DFT results

* wurtzite AlN (P63mc), Ca on Al's site next to Si on Al's site, charge +1, spin 1/2, about C1 symmetry, nucleus: Al with 4 N at 1.86 to 1.94 Å, 1.94 Å from the atom with the most spin: DD-PBE0 on HSE06 geometries (remark: the isotropic part lacks core polarization) isotropic ²⁷Al hyperfine coupling a -21.4 MHz, axial ²⁷Al hyperfine coupling b (A∥ = a + 2b) 0.95 MHz
* corundum (alumina), vacancy-Hf pair (VAl–HfAl), charge -1, spin 1/2, about C1 symmetry, nucleus: Al with 6 O at 1.83 to 1.96 Å, 1.87 Å from the atom with the most spin: PBEsol on HSE06 geometries (remark: the isotropic part lacks core polarization) isotropic ²⁷Al hyperfine coupling a -18.8 MHz, axial ²⁷Al hyperfine coupling b (A∥ = a + 2b) 0.88 MHz